r2SCAN on HSE06 geometries gives the vacancy-arsenic pair (V_{Ga}–As_{Ga}) in zinc-blende gallium arsenide (charge -2, spin 1/2, about Cs symmetry, nucleus: As with 4 As at 2.50 to 2.58 Å, part of the defect, 2.58 Å from the atom with the most spin) (remark: the isotropic part lacks core polarization; in a test radical the isotropic part was over 25% off the all-electron value) a ⁷⁵As isotropic hyperfine coupling constant a_iso of 2396 MHz and an axial hyperfine interaction parameter b for ⁷⁵As (where A∥ = a + 2b) of 16.8 MHz.